Simulation summary

Task: estimate the scalar-relativistic Hartree-Fock result for the Ga–Rb pair (neutral atoms, isolated) (lowest-energy state found, with respect to the isolated atoms) (remark: not checked against measurements).
Answer: interaction potential at an internuclear distance of 0.6 Å 1049.9 eV, interaction potential at an internuclear distance of 0.7 Å 581.4 eV, interaction potential at an internuclear distance of 0.8 Å 339.3 eV, interaction potential at an internuclear distance of 0.9 Å 210.8 eV, interaction potential at an internuclear distance of 1 Å 137.7 eV and interaction potential at an internuclear distance of 1.1 Å 92.92 eV

Q: What does scalar-relativistic r2SCAN give for the Cu–Pd pair (neutral atoms, isolated) (lowest-energy state found, with respect to the isolated atoms) (remark: not checked against measurements)?
A: The interaction potential at an internuclear distance of 1.3 Å is 31.79 eV, the interaction potential at an internuclear distance of 1.4 Å is 19.01 eV, the interaction potential at an internuclear distance of 1.5 Å is 10.87 eV, the interaction potential at an internuclear distance of 1.6 Å is 5.727 eV, the interaction potential at an internuclear distance of 1.8 Å is 0.491 eV and the interaction potential at an internuclear distance of 2 Å is -1.409 eV.

Q: What does scalar-relativistic r2SCAN give for an isolated pair of neutral C and As atoms (lowest electronic state found, relative to the separate atoms) (remark: not checked against measurements)?
A: The interaction potential at an internuclear distance of 0.4 Å is 813.6 eV, the interaction potential at an internuclear distance of 0.45 Å is 577.8 eV, the interaction potential at an internuclear distance of 0.5 Å is 418.7 eV, the interaction potential at an internuclear distance of 0.6 Å is 233.7 eV, the interaction potential at an internuclear distance of 0.7 Å is 139.4 eV and the interaction potential at an internuclear distance of 0.8 Å is 85.95 eV.

Q: What does scalar-relativistic LDA give for the Cl–Cu pair (neutral atoms, isolated) (lowest-energy state found, with respect to the isolated atoms) (remark: not checked against measurements)?
A: The interaction potential at an internuclear distance of 0.2 Å is 9300.6 eV, the interaction potential at an internuclear distance of 0.25 Å is 5796.6 eV, the interaction potential at an internuclear distance of 0.3 Å is 3746.3 eV, the interaction potential at an internuclear distance of 0.35 Å is 2507.3 eV, the interaction potential at an internuclear distance of 0.4 Å is 1746.6 eV and the interaction potential at an internuclear distance of 0.45 Å is 1264.7 eV.

Task: estimate the scalar-relativistic r2SCAN result for an isolated pair of neutral Co and Y atoms (lowest electronic state found, relative to the separate atoms) (remark: not checked against measurements).
Answer: interaction potential at an internuclear distance of 0.25 Å 10703.8 eV, interaction potential at an internuclear distance of 0.3 Å 7015.2 eV, interaction potential at an internuclear distance of 0.35 Å 4656.3 eV, interaction potential at an internuclear distance of 0.4 Å 3235.8 eV, interaction potential at an internuclear distance of 0.45 Å 2321.2 eV and interaction potential at an internuclear distance of 0.5 Å 1691.8 eV

Q: What does scalar-relativistic PBE0 give for an isolated pair of neutral Y and Mo atoms (lowest electronic state found, relative to the separate atoms) (remark: not checked against measurements)?
A: The interaction potential at an internuclear distance of 0.3 Å is 9979.4 eV, the interaction potential at an internuclear distance of 0.35 Å is 6717.2 eV, the interaction potential at an internuclear distance of 0.4 Å is 4773.3 eV, the interaction potential at an internuclear distance of 0.45 Å is 3389.1 eV, the interaction potential at an internuclear distance of 0.5 Å is 2421.1 eV and the interaction potential at an internuclear distance of 0.6 Å is 1340.2 eV.

Task: estimate the scalar-relativistic Hartree-Fock result for the Al–Cu pair (neutral atoms, isolated) (lowest-energy state found, with respect to the isolated atoms) (remark: not checked against measurements).
Answer: interaction potential at an internuclear distance of 0.2 Å 7200.6 eV, interaction potential at an internuclear distance of 0.25 Å 4577.7 eV, interaction potential at an internuclear distance of 0.3 Å 2986.9 eV, interaction potential at an internuclear distance of 0.35 Å 2022.1 eV, interaction potential at an internuclear distance of 0.4 Å 1413.1 eV and interaction potential at an internuclear distance of 0.45 Å 1012.7 eV

Q: What does scalar-relativistic PBE0 give for the isolated neutral Re–Re diatomic system (lowest-energy state found, with respect to the isolated atoms) (remark: not checked against measurements)?
A: The interaction potential at an internuclear distance of 0.45 Å is 7413.9 eV, the interaction potential at an internuclear distance of 0.5 Å is 5211.8 eV, the interaction potential at an internuclear distance of 0.6 Å is 2627.2 eV, the interaction potential at an internuclear distance of 0.7 Å is 1422.8 eV, the interaction potential at an internuclear distance of 0.8 Å is 805.2 eV and the interaction potential at an internuclear distance of 0.9 Å is 467.4 eV.